Computed values

compound	space group	system	theory	remark	result
β-Si3N4(0001) with 6.0 NH2 and 6.0 NH per nm²	-	band of the symmetric N-H stretch of weakly hydrogen-bonded NH2 bonded to Hf and Si (one mode per cell) at the reacting site after the step N-H* + HfCl4 → N-HfCl3* + HCl, 1.5 nm² cell	rev-vdW-DF2	such values missed their lab check in r2SCAN+rVV10; the product may have lower forms	harmonic wavenumber 3349 cm-1
bixbyite indium sesquioxide	#206	Mo at the In position paired with a native O interstitial, charge +1, C1 symmetry, local vibrational mode: the 2nd highest of 6	HSE06 at r2SCAN's lattice	its lab check passed, but had no case like this	harmonic wavenumber 727 cm-1
amorphous InGaZnO4 with 6.9 OH per nm²	-	band of the O-H stretch of OH bonded to Ga and In (one mode per cell) at the reacting site after the step O-H* + O-HfCl3* → (O)2HfCl2* + HCl (earlier: HfCl4 binds at O-H and loses Cl as HCl), 1.2 nm² cell	rev-vdW-DF2	such values missed their lab check in r2SCAN+rVV10; one small patch, and a learned potential made the glass; the product may have lower forms	harmonic wavenumber 3659 cm-1
α-cristobalite SiO2(101) with 4.9 single silanols per nm²	-	band of the skeletal bend at CH bonded to two C and Mg (mixed with the bend of CH bonded to two C and Mg; the higher in wavenumber of 2 such; 2 modes per cell) at the reacting site after the step O-SiMe3* + MgCp2 → O-Mg(C5H5)* + Si(C5H5)Me3 (earlier: SiMe3(NMe2) binds at O-H and loses NMe2 as HNMe2), 1.6 nm² cell	rev-vdW-DF2	such values missed their lab check in r2SCAN+rVV10; the product may have lower forms	harmonic wavenumber (intensity-weighted mean) 839 cm-1
bixbyite yttrium(III) oxide	-	Si at the Y position paired with Si at the Y position, charge +2, C1 symmetry, local vibrational mode: the highest of 8	HSE06 at r2SCAN's lattice	its lab check passed, but had no case like this	harmonic wavenumber 858 cm-1
diamond(111), with one H on each top C atom	-	band of the C-H stretch of CH bonded to three C (16 modes per cell), 0.9 nm² cell	rev-vdW-DF2	-	harmonic wavenumber (intensity-weighted mean) 2862 cm-1
clean Ru(0001) surface	-	band of the antisymmetric deformation of CH3 bonded to C (4 modes per cell) at the reacting site after the step ZnEt* → Zn* + Et* (earlier: ZnEt2 dissociates at its bond to Et), in-plane cell area of 1.0 nm²	r2SCAN+rVV10	such values missed their lab check in r2SCAN+rVV10; the product may have lower forms	harmonic wavenumber (intensity-weighted mean) 1464 cm-1; harmonic wavenumber with D in place of H 1053 cm-1
4H-silicon carbide	#186	native C interstitial paired with an O interstitial, 4H polytype, charge -1, Cs symmetry, local vibrational mode: the highest of 5 found about its light atoms, mainly a stretch of C-C	PBEsol at r2SCAN's lattice	-	harmonic wavenumber 1384 cm-1